Crystal  Space group  Method  Result  measured
rhombohedral AlScCO  R$\bar{3}$m, rhombohedral  DFT (r2SCAN)  density 3.58 g/cm³; energy above competing phases 15 meV/atom; cohesive energy 6.43 eV/atom  -
LiZr4Se5  R3m  DFT (r2SCAN)  density 6.35 g/cm³; energy above competing phases 9 meV/atom; cohesive energy 5.24 eV/atom; states at Fermi level 0.39 per eV per atom  -
orthorhombic BiPb$_{2}$F$_{7}$  Imm2, orthorhombic  DFT (r2SCAN)  density 8.11 g/cm³; cohesive energy 3.95 eV/atom  -
Ir2MnGe  Fm-3m  DFT (r2SCAN)  density 15.15 g/cm³; cohesive energy 5.65 eV/atom  -
rhombohedral Zn$_{3}$TeO$_{6}$  R$\bar{3}$, rhombohedral  DFT (r2SCAN)  density 6.22 g/cm³; energy above competing phases 30 meV/atom; cohesive energy 3.82 eV/atom  -
orthorhombic CsTeF$_{5}$  Pnma, orthorhombic  DFT (r2SCAN)  density 4.45 g/cm³; energy above competing phases 26 meV/atom; cohesive energy 3.61 eV/atom  density 4.12 g/cm³ (orthorhombic, single crystal, measured density)
LaCoSi  P4/nmm  r2SCAN+rVV10  density 6.35 g/cm³; energy above competing phases -67 meV/atom; cohesive energy 5.32 eV/atom; states at Fermi level 0.29 per eV per atom  -
Cd2P2O7  P41212  DFT (r2SCAN)  density 5.14 g/cm³; energy above competing phases 42 meV/atom; cohesive energy 4.70 eV/atom  Cd2P2O7 (P-1): density 4.965 g/cm³
rhombohedral ScSmO$_{3}$  R$\bar{3}$c, rhombohedral  DFT (r2SCAN)  density 6.34 g/cm³; energy above competing phases 66 meV/atom  -
monoclinic CdBi$_{2}$S$_{4}$  C2/m, monoclinic  r2SCAN+rVV10  density 5.96 g/cm³; energy above competing phases 49 meV/atom; cohesive energy 3.16 eV/atom  -
defect chalcopyrite Ga$_{2}$MgSe$_{4}$  -  r2SCAN+rVV10  density 4.54 g/cm³; energy above competing phases -8 meV/atom; cohesive energy 3.59 eV/atom  -
monoclinic AlK$_{3}$O$_{3}$  C2/m, monoclinic  DFT (r2SCAN)  density 2.66 g/cm³; cohesive energy 4.27 eV/atom  -
Li4MgTe3  Ibca  DFT (r2SCAN)  density 3.46 g/cm³; energy above competing phases 22 meV/atom; cohesive energy 2.99 eV/atom  -
PtGa3  Cmcm  DFT (r2SCAN)  density 10.07 g/cm³; energy above competing phases 26 meV/atom; cohesive energy 4.00 eV/atom; states at Fermi level 0.24 per eV per atom  -
monoclinic MgLi$_{2}$GeO$_{4}$  Pc, monoclinic  DFT (r2SCAN)  density 3.35 g/cm³; energy above competing phases -15 meV/atom; cohesive energy 4.87 eV/atom  -
monoclinic Al$_{2}$CaO$_{4}$  P2/m, monoclinic  DFT (r2SCAN)  density 3.48 g/cm³; cohesive energy 6.17 eV/atom  Al2CaO4 (phase not stated): density 2.981 g/cm³ (298 K, monoclinic)